DFT results

HSE run on monoclinic Ag5H3F2 [C2/m] (remark: doubtful: it includes the strain energy of another functional's geometry) finished: E_form = -0.3 eV/atom
GGA-PBEsol run on InTeS [Cmcm], at 1.5 GPa (remark: without LO-TO splitting) finished: highest Γ-point phonon frequency = 246 cm-1
SCAN0 run on wurtzite BeS, (11-20)-plane biaxial strain: +1.5% finished: atomic volume = 15 Å^3/atom
PET-MAD-S 1.6 (machine-learned potential) run on monoclinic SnPb5Te6 [C2/m] finished: Hill-averaged shear modulus GH = 20.36 GPa, Hill-averaged Young's modulus = 51.91 GPa, VRH Poisson's ratio = 0.275, polycrystalline longitudinal elastic wave velocity vl = 2.928 km/s, shear sound speed (polycrystalline) = 1.631 km/s, θD from elastic constants = 165.7 K
PET-OMAD-S (machine-learned potential) run on tetragonal ZnPt2ScLa [I-4m2], (001)-plane biaxial strain: +1.5% (remark: without LO-TO splitting) finished: highest Γ-point phonon frequency = 234 cm-1
SevenNet-0 (machine-learned potential) run on tetragonal Cu2CaSr3 [P4/mmm] finished: Hill-averaged shear modulus GH = 8.88 GPa, Hill-averaged Young's modulus = 23.42 GPa, elastic modulus C11 = 41.69 GPa, elastic modulus C12 = 10.62 GPa, elastic modulus C13 = 13.82 GPa, elastic modulus C33 = 34.12 GPa
SevenNet-0 (machine-learned potential) run on monoclinic Rb2HOCl [P21/m] finished: bulk modulus = 14 GPa
GFN1-xTB (tight binding) run on GeSiC2 [R3m], at 5 GPa finished: atomic volume = 12 Å^3/atom
rVV10 run on trigonal GeSb4Te7, +2.4% [1-100] uniaxial strain finished: strain energy = 3.032 meV per atom, uniaxial stress σ (positive in tension) = 1.237 GPa
r²SCAN run on tetragonal HgLiCsSe2 [I-4m2] finished: conduction-band effective mass = 0.19 mₑ
MACE-MPA-0 (machine-learned potential) run on trigonal La3Sb2S [P-3m1] finished: E_form = -1.6 eV/atom
PET-OMat-S (machine-learned potential) run on rhombohedral AuRb2Br [R3m] finished: bulk modulus = 10 GPa
DD-r2SCANH run on MgCdZn2S4 [P-42m], -2% biaxial strain in the (001) plane finished: calculated E_gap = 3.8 eV
r²SCAN run on cubic InAl7 [Fm-3m] finished: lowest zone-center optical phonon frequency (negative if imaginary) = 78.94 cm-1
HSE run on rhombohedral IrSrGe2 [R-3m], +2.25% biaxial (0001) strain at constant perpendicular cell length (remark: without LO-TO splitting) finished: highest Γ-point phonon frequency = 179 cm-1
GGA-PBEsol run on tetragonal RuNb2 [I4/mmm] finished: product of resistivity and electron mean free path, averaged over directions = 8.077 10⁻¹⁶ Ω m², in-plane ρλ product = 7.691 10⁻¹⁶ Ω m², VRH Poisson's ratio = 0.380, polycrystalline longitudinal elastic wave velocity vl = 5.642 km/s, shear sound speed (polycrystalline) = 2.482 km/s, θD from elastic constants = 329.9 K
HSE run on orthorhombic ZnHg2CdTe2S2 [Amm2] finished: atomic volume = 29 Å^3/atom
LAK run on zinc-blende GaSb [F-43m], +1.6% biaxial strain in the (111) plane finished: strain energy = 5.632 meV per atom, average in-plane stress (σxx + σyy)/2 (tensile > 0) = 1.682 GPa
r²SCAN run on EuMgZnAl [F-43m], at 1.5 GPa finished: atomic volume = 21 Å^3/atom
rVV10 run on Sn2S3Se [P-1], +0.8% biaxial strain in the (100) plane finished: atomic volume = 25 Å^3/atom
GGA-PBEsol run on trigonal AlInScN3 [P3m1], -2.25% [1-100] uniaxial strain (remark: without LO-TO splitting) finished: highest Γ-point phonon frequency = 674 cm-1
GGA-PBEsol run on tetragonal Mg2Rb2AsSb [P4mm] finished: conduction-band effective mass = 0.14 mₑ
HSE run on trigonal Rb3BrI2 [P-3m1], in the K3BrI2 lattice finished: calculated E_gap = 5.1 eV
HSE run on PbCd3Se3Te [Pmm2], +1.5% biaxial strain in the (010) plane finished: calculated min. direct gap = 2.207 eV
HSE run on monoclinic CsI2 [C2/m], applied [010]–[100] shear of +6.75% (remark: without LO-TO splitting) finished: highest Γ-point phonon frequency = 170 cm-1
DFT-LDA run on Zr2Pt2Se7Te [P3m1] finished: DOS within ~0.4 eV of EF = 0.261 states/eV per atom
SG4 run on rhombohedral Ga3In2As2Sb3 [R3m] finished: E_form = -0.1 eV/atom
HSE run on monoclinic W2SrO6 [C2/m] finished: atomic volume = 14 Å^3/atom
revTPSS run on tetragonal Al5IrRh4 [P4/mmm] (remark: doubtful: it includes the strain energy of another functional's geometry) finished: E_form = -1.1 eV/atom
r2SCAN+rVV10 run on orthorhombic Pd3Ca2 [Immm] finished: E_form = -0.7 eV/atom
SCAN run on Sc2Se3 [P21/m] finished: directional harmonic mean hole mass ⟨1/mh*⟩⁻¹ = 0.509 mₑ
r²SCAN run on orthorhombic Al2PtRh [Pmmm] finished: DOS within ~0.2 eV of EF = 0.264 states/eV per atom, mean carrier speed at the Fermi energy = 8.194 10⁵ m/s, direction-averaged Drude plasma frequency = 6.686 eV, product of resistivity and electron mean free path, averaged over directions = 11.04 10⁻¹⁶ Ω m²